First-principles data

* NiSi2 (space group Fm-3m, no. 225), isolated [110] nanowire with a diameter of 1.02 nm, made, 24 atoms per repeat, as Ni8Si16: r²SCAN (remark: not checked against measurements) excess energy over the bulk crystal (0 K) 0.489 eV/atom, excess energy per nominal surface area (0 K) 1.54 J/m²
* NiAl (space group Pm-3m), free-standing 0.86 nm diameter [110] nanowire, 20 atoms per repeat, as Al10Ni10: PBEsol on rescaled r²SCAN geometries (remark: not checked against measurements) excess energy over the bulk crystal (0 K) 0.817 eV/atom, excess energy per nominal surface area (0 K) 2.40 J/m²
* Ir (space group Fm-3m, no. 225), suspended (111)-oriented film, 0.44 nm in thickness,, 2 atomic layers: RPBE on rescaled r²SCAN geometries (remark: not checked against measurements) excess energy over the bulk crystal (0 K) 0.859 eV/atom, excess energy per nominal surface area (0 K) 2.10 J/m²
* Os (space group P63/mmc, no. 194), suspended (0001)-oriented film, 0.65 nm in thickness,, 3 atomic layers: r²SCAN (remark: not checked against measurements) excess energy over the bulk crystal (0 K) 0.824 eV/atom, excess energy per nominal surface area (0 K) 3.04 J/m²
* Ni2Si (space group Pnma), free-standing 0.47 nm diameter [010] nanowire, 6 atoms per repeat, as Ni4Si2: RPBE on rescaled r²SCAN geometries (remark: not checked against measurements) excess energy over the bulk crystal (0 K) 1.081 eV/atom, excess energy per nominal surface area (0 K) 1.83 J/m²
* ZrN (space group Fm-3m), free-standing 0.63 nm diameter [100] nanowire, 12 atoms per repeat, as Zr6N6: r²SCAN (remark: not checked against measurements) excess energy over the bulk crystal (0 K) 0.952 eV/atom, excess energy per nominal surface area (0 K) 2.01 J/m²
* Mo (space group Im-3m, no. 229), isolated [111] nanowire with a diameter of 2.11 nm, made, 61 atoms per repeat: RPBE on rescaled r²SCAN geometries (remark: not checked against measurements) excess energy over the bulk crystal (0 K) 0.520 eV/atom, excess energy per nominal surface area (0 K) 2.77 J/m²
* IrAl (space group Pm-3m, no. 221), isolated [111] nanowire with a diameter of 1.56 nm, made, 74 atoms per repeat, as Al37Ir37: PBEsol on rescaled r²SCAN geometries (remark: not checked against measurements) excess energy over the bulk crystal (0 K) 0.528 eV/atom, excess energy per nominal surface area (0 K) 2.47 J/m²